{"formula": "MgMn₅FeO₁₂", "sg": "P1", "xc": "r2SCAN+U+rVV10", "principal EFG component Vzz at the Mg site [×10²¹ V/m²]": -0.94, "EFG asymmetry parameter η at the Mg site": 0.24, "size of the Mg NMR quadrupolar coupling CQ [MHz]": 4.51, "Mg NQR frequency ν_NQR (highest line) [MHz]": 1.34, "principal EFG component Vzz at the Fe site [×10²¹ V/m²]": 4.59, "EFG asymmetry parameter η at the Fe site": 0.20}
{"formula": "LaMg2H7", "sg": "P41212", "xc": "r²SCAN", "La 5d electron count per atom (filled states)": 2.1, "mean energy of the filled lanthanum 5d states measured from the valence band edge [eV]": -2.44, "La 4f electron count per atom (filled states)": 0.2, "mean energy of the filled lanthanum 4f states measured from the valence band edge [eV]": -1.02, "H 1s electron count per atom (filled states)": 1.4, "mean energy of the filled hydrogen 1s states measured from the valence band edge [eV]": -2.47}
{"formula": "Ba₂AuZn₃Ge₄", "sg": "P4̄m2", "xc": "r²SCAN", "DOS at EF with SOC [per eV per atom]": 0.31}
{"formula": "Cs₂Na(CO₃)₂", "sg": "R3̄m", "xc": "r²SCAN", "size of the O NMR quadrupolar coupling CQ [MHz]": 6.05, "O NQR frequency ν_NQR (highest line) [MHz]": 1.77}
{"formula": "CuCrHfS₄", "sg": "Imma", "xc": "r²SCAN", "average volume per atom [A^3/atom]": 18.7}
{"formula": "ZrPdIn", "sg": "P-62m", "xc": "r²SCAN", "average volume per atom [A^3/atom]": 19.4}
{"formula": "MnVO(PO4)", "sg": "P-1", "xc": "HSE", "largest magnitude of the magnetisation integrated over one Mn-centred atomic sphere [μ_B]": 4.09, "largest magnitude of the magnetisation integrated over one V-centred atomic sphere [μ_B]": 1.53}
{"formula": "MnFeV₄O₁₂", "sg": "C2", "xc": "r2SCAN+U", "net magnetization [Bohr magnetons per atom]": 0.50}
{"formula": "Fr₂Ag₂HfSe₄", "sg": "C222", "xc": "r2SCAN+rVV10", "average Fr Bader charge [e]": 0.80, "average Ag Bader charge [e]": 0.21, "average Hf Bader charge [e]": 1.91, "average Se Bader charge [e]": -0.98}
{"formula": "Ti4NbPd3", "sg": "P4/mmm", "xc": "r²SCAN", "ΔHf [eV/atom]": -0.40}
{"formula": "Ba₂GaAsP", "sg": "Pmmn", "xc": "r2SCAN+rVV10", "density of states at the Fermi energy [per eV per atom]": 0.36}
{"formula": "RbNaNpCl5", "sg": "C2/c", "xc": "r2SCAN+U", "average volume per atom [A^3/atom]": 34.4}